DFT results

An O atom (neighbours Zn at 1.91 Å (which has 4 O), Ga at 1.92 Å (5 O), In at 2.13 Å (6 O)) in amorphous InGaZnO4 (cooled at 3 K/ps) (defect-free, quenched sample 2, 1 eV broadening, energy scale calibrated to ZnO's measured peak) was studied in r2SCAN with half a core hole (remark: such values missed their lab check; a learned potential made the glass), where its photon energy at which the O K-edge absorption cross section first reaches 0.25 Mb equals 531.96 eV, its absorption-weighted mean photon energy ⟨E⟩ at the O K edge from 528 to 548 eV equals 538.63 eV, its energy of the 1st of 3 peaks in the oxygen K-edge X-ray absorption spectrum equals 534.2 eV, its O K-edge absorption peak energy (2nd of 3 peaks) equals 537.2 eV and its O K-edge photoabsorption peak location (no. 3 of 3) equals 540.6 eV.